With HSE06, we obtain for a Zr<sub>Ta</sub> center (site 2 of 3) in Ta<sub>3</sub>Nb<sub>3</sub>W<sub>2</sub>C<sub>4</sub> (space group #156) (1 out of 12) a density of electronic states g(E) within roughly 0.4 eV on either side of the Fermi level of 0.280 states/eV per atom.
With SOGGA, we obtain for a Co<sub>Cr</sub> center (next to 2 Cr and 6 V) in V<sub>3</sub>Cr<sub>3</sub>Mn<sub>2</sub> (space group #47) (1 out of 12) (remark: doubtful: the result may owe much to the strain of another method's geometry) a density of electronic states g(E) within roughly 0.4 eV on either side of the Fermi level of 0.773 states/eV per atom, a spin polarization near the Fermi level of -11.67 %, a total magnetization of the cell of 3.261 μB and a largest single-site spin moment (m<sub>max</sub>) of 1.128 μB.
Calculations on a neutral Rh-on-Ta antisite in TaRu2Rh (space group P4/mmm) (32-atom cell) with rev-vdW-DF2 yield a density of electronic states g(E) within roughly 0.4 eV on either side of the Fermi level of 0.965 states/eV per atom.
With LDA, we obtain for a Bi<sub>Pt</sub> center in CaF2-type platinum dialuminide (1 out of 16) a density of electronic states g(E) within roughly 0.4 eV on either side of the Fermi level of 0.363 states/eV per atom.
With PBEsol, we obtain for a V<sub>Cu</sub> (q = 0) center (site 1 of 2) in YCuAl<sub>2</sub> (space group #12) (36-atom simulation cell) a density of electronic states g(E) within roughly 0.4 eV on either side of the Fermi level of 0.554 states/eV per atom.
With SCAN, we obtain for a V<sub>B</sub> (q = 0) center in AlB2-type hafnium diboride (24-atom simulation cell) a density of electronic states g(E) within roughly 0.4 eV on either side of the Fermi level of 0.230 states/eV per atom.
Calculations on a Ni<sub>Mg</sub> (q = 0) center in MgRuNiGa (space group #216) (32-atom simulation cell) with LDA yield a density of electronic states g(E) within roughly 0.4 eV on either side of the Fermi level of 0.528 states/eV per atom.
Calculations on an As<sub>Sn</sub> center in A15 Mo<sub>3</sub>Sn (x_As = 12.5%) with BEEF-vdW yield a density of electronic states g(E) within roughly 0.4 eV on either side of the Fermi level of 0.607 states/eV per atom.
With HISS, we obtain for Nb substituting for Ti (site 3 of 4) in HfTi4C2N3 (space group R3m) (1 in 16) a density of electronic states g(E) within roughly 0.4 eV on either side of the Fermi level of 0.267 states/eV per atom.
With HSE12, we obtain for a neutral Si vacancy (5-fold site) in EuRhSi3 (space group I4mm) (25-atom cell) a density of electronic states g(E) within roughly 0.4 eV on either side of the Fermi level of 0.332 states/eV per atom, a spin polarization near the Fermi level of 7.16 %, a total magnetization of the cell of 34.7 μB and a largest single-site spin moment (m<sub>max</sub>) of 6.895 μB.
Calculations on a neutral Mo-on-Si antisite (next to 1 Mo, 5 Si and 4 Zr) in Zr2MoSi6 (space group C222) (36-atom cell) with LDA yield a density of electronic states g(E) within roughly 0.4 eV on either side of the Fermi level of 0.372 states/eV per atom.
Calculations on a neutral Pt-on-Ni antisite (next to 5 Ni, 5 Pd and 1 Pt) in PtPdNi3 (space group C2/m) (30-atom cell) with r2SCAN yield a density of electronic states g(E) within roughly 0.4 eV on either side of the Fermi level of 0.986 states/eV per atom, a spin polarization near the Fermi level of -62.26 %, a total magnetization of the cell of 18.16 μB and a largest single-site spin moment (m<sub>max</sub>) of 0.990 μB.
Calculations on indium (space group #229) with r2SCAN yield a density of electronic states g(E) within roughly 0.4 eV on either side of the Fermi level of 0.482 states/eV per atom.
With rev-vdW-DF2, we obtain for Zr<sub>2</sub>SnWS<sub>6</sub>Se<sub>2</sub> (space group #8) a density of electronic states g(E) within roughly 0.4 eV on either side of the Fermi level of 0.369 states/eV per atom and a mixing energy relative to ZrSnS<sub>3</sub>Se and ZrWS<sub>3</sub>Se in the Pm structure of 3.799 meV atom⁻¹.
Calculations on La<sub>4</sub>Au<sub>3</sub>Cu (space group #25) with PBEsol yield a density of electronic states g(E) within roughly 0.4 eV on either side of the Fermi level of 0.885 states/eV per atom.
Calculations on Ca substituting for Ti in AlB2-type TiB2 (space group P6/mmm) (1 in 8) with HSE06 yield a density of electronic states g(E) within roughly 0.4 eV on either side of the Fermi level of 0.139 states/eV per atom.
Calculations on P substituting for Ge (next to 2 Ge and 2 Sn) in SnGe (space group Cm) (1 in 18) with PBEsol yield a density of electronic states g(E) within roughly 0.4 eV on either side of the Fermi level of 0.155 states/eV per atom.
Calculations on a neutral La vacancy in LaAl2Si2 (space group P-3m1) (45-atom cell) with r2SCAN yield a density of electronic states g(E) within roughly 0.4 eV on either side of the Fermi level of 0.281 states/eV per atom.
Calculations on a V<sub>Yb</sub> (q = 0) center in YbRu<sub>2</sub>Si<sub>2</sub> (space group #139) (25-atom simulation cell) with PBEsol (remark: doubtful: the average over energy may be far from the value at the Fermi level itself, and can even change the other way) yield a density of electronic states g(E) within roughly 0.4 eV on either side of the Fermi level of 2.838 states/eV per atom.
With PBEsol, we obtain for a Ti<sub>Hf</sub> (q = 0) center (site 3 of 3) in Hf<sub>3</sub>TiVN<sub>5</sub> (space group #160) (40-atom simulation cell) (remark: doubtful: the cells may differ in a second way, such as a distortion that only some of them made, so their differences needn't come from the stated change) a density of electronic states g(E) within roughly 0.4 eV on either side of the Fermi level of 0.421 states/eV per atom.
Calculations on Pb substituting for In in Ag3In (space group C2/m) (1 in 8) with HISS yield a density of electronic states g(E) within roughly 0.4 eV on either side of the Fermi level of 0.258 states/eV per atom.
Calculations on a Sb<sub>Ti</sub> (q = 0) center (13-fold site) in Ti<sub>6</sub>VSb<sub>2</sub> (space group #189) (27-atom simulation cell) with mBEEF yield a density of electronic states g(E) within roughly 0.4 eV on either side of the Fermi level of 0.980 states/eV per atom.
With optPBE-vdW, we obtain for tetragonal HfTiCo2Cu2Al2 (space group P-4m2) a density of electronic states g(E) within roughly 0.4 eV on either side of the Fermi level of 0.719 states/eV per atom.
With HISS, we obtain for an Ir<sub>Co</sub> center in CaCoNiGe<sub>2</sub> (space group #119) (1 out of 5) a density of electronic states g(E) within roughly 0.4 eV on either side of the Fermi level of 0.288 states/eV per atom, a spin polarization near the Fermi level of 17.10 %, a total magnetization of the cell of 7.345 μB and a largest single-site spin moment (m<sub>max</sub>) of 1.759 μB.